{"formula": "HfZr5Rh4Cu2", "sg": "I4mm", "xc": "DFT-LDA", "remark": "doubtful: it includes the strain energy of another functional's geometry", "energy of mixing ΔE_mix (reference states: Hf3Rh2Cu and Zr3Rh2Cu, both in space group P4/mmm) [meV/atom]": 3.128}